compound, space group, case, method, density of states within about 0.2 eV of the Fermi energy [states/eV per atom]
CuZnBi, Cmcm, "sheet, 2 layers", HSE03, 0.222